Formula  Space group  Case  Functional  Remark  Result  experiment
Hf2 N3 Ti1  No. 139  -  HISS  -  density of states N(E) averaged over approximately EF ± 0.2 eV 0.267 states/eV per atom  -
Mo4 Ru3 W1  No. 123  at the lattice parameters of Ti4WRu3  r2SCAN+rVV10  -  density of states N(E) averaged over approximately EF ± 0.2 eV 1.573 states/eV per atom  -
Heusler MnCo2Si  -  (001) plane strained biaxially by +0.5%  DFT-r2SCAN  -  density of states N(E) averaged over approximately EF ± 0.2 eV 0.281 states/eV per atom; average Fermi velocity 5.612 10⁵ m/s; spin polarization P close to the Fermi level 98.80 %; maximum local spin moment 3.156 Bohr magnetons; energy relative to the unstrained structure 0.534 meV/atom; mean in-plane normal stress in the tension-positive convention 1.628 GPa  unstrained MnCo2Si (L21, Fm-3m): ordered moment 3.6 μB (for Mn)
AlYGaSn  Pmmm  -  DFT-r2SCAN  doubtful  density of states N(E) averaged over approximately EF ± 0.2 eV 0.294 states/eV per atom  -
C1 Ca1 In1 Sr2  No. 123  -  DFT-PBEsol  -  density of states N(E) averaged over approximately EF ± 0.2 eV 1.779 states/eV per atom; elastic stiffness constant C11 34.80 GPa; elastic stiffness constant C12 36.72 GPa; elastic stiffness constant C13 24.82 GPa; elastic stiffness constant C33 64.51 GPa; elastic stiffness constant C44 18.64 GPa  -
C1 N1 V1 W1  No. 31  at the lattice parameters of NbWCN  DFT-PBEsol  -  density of states N(E) averaged over approximately EF ± 0.2 eV 0.153 states/eV per atom  -
Ag1 Al2 Co4 Cu1  No. 65  (001) plane strained biaxially by +1.5%  DFT-r2SCAN  -  density of states N(E) averaged over approximately EF ± 0.2 eV 0.403 states/eV per atom; spin polarization P close to the Fermi level -13.65 %; maximum local spin moment 1.651 Bohr magnetons; energy relative to the unstrained structure 4.663 meV/atom; mean in-plane normal stress in the tension-positive convention 3.904 GPa  -
Ge1 Nb1 Ti1  No. 139  -  SOGGA11  -  density of states N(E) averaged over approximately EF ± 0.2 eV 0.704 states/eV per atom  -
C3 Nb1 Ti1 W1  No. 156  -  DFT-PBEsol  -  density of states N(E) averaged over approximately EF ± 0.2 eV 0.484 states/eV per atom; Voigt–Reuss–Hill shear modulus 60.95 GPa; Young's modulus (Voigt–Reuss–Hill average) 167.2 GPa; elastic stiffness constant C11 298.5 GPa; elastic stiffness constant C12 176.8 GPa; elastic stiffness constant C13 172.9 GPa  -
Cu2 Ga3  No. 164  +1.5% uniaxial deformation along [0001]  DFT-r2SCAN  -  density of states N(E) averaged over approximately EF ± 0.2 eV 0.346 states/eV per atom; energy relative to the unstrained structure 1.606 meV/atom; axial stress under uniaxial loading (tensile positive) 1.887 GPa  -
Er1 Te2 Tl1  No. 166  -  DFT-PBEsol  not the ground state; doubtful  density of states N(E) averaged over approximately EF ± 0.2 eV 1.841 states/eV per atom  -
Cu1 Ge4 S1 Se4  No. 160  -  DFT-HSE06  -  density of states N(E) averaged over approximately EF ± 0.2 eV 0.229 states/eV per atom  -